{"formula": "gas-phase reaction AgCl → Ag + Cl", "xc": "PBE0-D3(BJ)", "Ag-Cl bond length to the leaving ligand in the reactant [Å]": 2.289, "total Mayer-Wiberg bond order to the leaving ligand": 0.68, "reciprocal of the compliance constant of the bond that breaks [N/m]": 175, "Bader charge of the leaving ligand in the reactant [e]": -0.56, "ΔE_elec for dissociation into unrelaxed fragments [kJ/mol]": 307}